Computed values

## substitutional Mn on the Ni site at the NiAl(110)/Ru(0001) coincidence interface, interfacial solute density of one atom per 0.93 nm², 8:15 surface cells in coincidence at 30°, ruthenium layer strained by -0.2% and -2.2%
DFT (r2SCAN) results
remark: not checked against measurements; an idealized interface, with no sites tried inside the Ru
solute binding energy at the most stable site relative to a substitutional site in bulk NiAl, negative if bound: -0.85 eV

## Mn at an Al site of the [-111] Σ7 (321) symmetric tilt grain boundary in NiAl with the CsCl structure, area per solute atom of 0.92 nm²
DFT (r2SCAN) results
remark: not checked against measurements
solute binding energy at the most stable site relative to a substitutional site in bulk NiAl, negative if bound: -0.22 eV

## substitutional Mo_Al at the coincidence boundary between NiAl (110) and N-terminated wz-AlN (000-1), solute at the most compressed of the Al sites, 0.93 nm² of interface per solute, matching 8:11 surface unit cells, rotated 12.4°, AlN at 3.7% and -2.7% strain
DFT (r2SCAN) results
remark: not checked against measurements; an idealized interface, with no sites tried inside the AlN
bulk-to-segregation-site energy difference for the solute, substitutional in bulk NiAl as reference (negative = exothermic segregation): -0.19 eV